Compound; Symmetry; Functional; Result
rhombohedral AuInBi; R-3m, No. 166; PBEsol; bulk modulus B 63 GPa
rhombohedral Cs2RbAg3As2; R-3m, No. 166; PBEsol; "elastic stiffness constant C33 42.39 GPa; elastic stiffness constant C44 7.00 GPa; max. Γ phonon freq. (computed cell) 233.8 cm-1; ΔE_mix vs. R-3m Cs3Ag3As2 and R-3m Rb3Ag3As2 19.99 meV/atom; ν (Hill average) 0.367; polycrystalline longitudinal sound velocity 2.359 km/s"